Calculated properties

| formula | space group | case | theory | remark | isotropic ⁶⁹Ga hyperfine coupling a [MHz] | axial ⁶⁹Ga hyperfine coupling b (A∥ = a + 2b) [MHz] |
|---|---|---|---|---|---|---|
| hexagonal gallium mononitride | - | Rh incorporated on the Ga sublattice, charge 0, spin 1, about C3v symmetry, nucleus: Ga with 4 N at 1.94 to 1.95 Å, 6.39 Å from the atom with the most spin, mean of 6 alike | DD-PBE0 on HSE06 geometries | the isotropic part lacks core polarization | 2.84 | 0.28 |
| beta-gallium sesquioxide | C2/m, no. 12 | Ca incorporated on the Ga sublattice adjacent to F incorporated on the O sublattice, charge +1, spin 1/2, on the O site with 3 Ga at a mean 1.91 Å and the Ga site with 6 O at a mean 2.00 Å, about C1 symmetry, nucleus: Ga with 6 O at 1.94 to 2.08 Å, 4.4 Å from the atom with the most spin | DD-PBE0 on HSE06 geometries | the isotropic part lacks core polarization | -8.90 | 0.76 |